Simulation summary

Task: estimate the r2SCAN+rVV10 result for alpha-selenium dioxide.
Answer: electric field gradient V_zz at Se -39.4 ×10²¹ V/m² and quadrupole asymmetry parameter for selenium 0.23

Task: estimate the r2SCAN meta-GGA result for SrIr4Ga6 [P-6m2].
Answer: mean net atomic charge of Sr from Bader analysis 1.38 e, mean net atomic charge of Ir from Bader analysis -1.20 e and mean net atomic charge of Ga from Bader analysis 0.57 e